DFT results

V₂AlC in P6₃/mmc, chlorine trapped by the aluminum vacancy, Cl at a site neighboring 3 V
functional: r²SCAN+rVV10 on rescaled r²SCAN geometries
remark: not checked against measurements
binding energy of interstitial Cl to the vacancy (positive if they attract, without zero-point energy): 3.84 eV
binding energy of interstitial Cl to the vacancy (positive if they attract, with zero-point energy from r2SCAN): 3.85 eV

ZrCp(NMe2)3 adsorbed on Si(111), with one Cl on each top Si atom, intact molecule, surface coverage 0.87 nm^-2
functional: HSE06-D3//r²SCAN+rVV10
remark: not checked against measurements; the gap nearly closes, so it's sensitive to the cell and method
adsorption energy (negative if bound): -0.66 eV